DFT results

Q: What does r²SCAN give for HfRuSi2 (#71)?
A: The cell volume per atom is 15.0 Å³/atom.

Task: estimate the r2SCAN+rVV10 result for NaOH·4H2O (#5).
Answer: cell volume per atom 8.5 Å³/atom

Task: estimate the r²SCAN result for MgPdAu (Cmcm).
Answer: cell volume per atom 16.4 Å³/atom

Task: estimate the r²SCAN result for Ti2Co3Sn2 (#160).
Answer: cell volume per atom 15.2 Å³/atom

Q: What does r2SCAN+U give for CaZn3V4O12 (#2)?
A: The cell volume per atom is 9.9 Å³/atom.

Task: estimate the r²SCAN result for LaRhPt (#187).
Answer: cell volume per atom 22.3 Å³/atom

Q: What does r2SCAN+rVV10 give for K2PbSnS4 (Pmn21)?
A: The cell volume per atom is 32.4 Å³/atom.

Q: What does r2SCAN+U+rVV10 give for Li2TlMnBr6 (#148)?
A: The cell volume per atom is 27.9 Å³/atom.

Task: estimate the r2SCAN+U result for K4LiNp3O12 (#139).
Answer: cell volume per atom 15.4 Å³/atom

Task: estimate the r²SCAN result for LaPd9Sn2 (#123).
Answer: cell volume per atom 16.9 Å³/atom

Q: What does r²SCAN give for KNa2TaO4 (#121)?
A: The cell volume per atom is 16.0 Å³/atom.

Task: estimate the r²SCAN result for Hf5Ti5Si6 (#38).
Answer: cell volume per atom 16.7 Å³/atom

Task: estimate the r²SCAN result for Ti8RhPd3 (#123).
Answer: cell volume per atom 15.8 Å³/atom

Q: What does r2SCAN+rVV10 give for Cs2NaTl3Cl6 (#12)?
A: The cell volume per atom is 33.1 Å³/atom.

Q: What does r²SCAN give for Ba3IrIn (#14)?
A: The cell volume per atom is 39.4 Å³/atom.

Q: What does r²SCAN give for YMn9Si4 (#140)?
A: The cell volume per atom is 14.0 Å³/atom.